{"compound": "FeLa₂O₄", "space_group": "Fmmm, #69", "method": "DFT-r2SCAN", "remark": "not the ground state", "atomic volume [A^3/atom]": 14}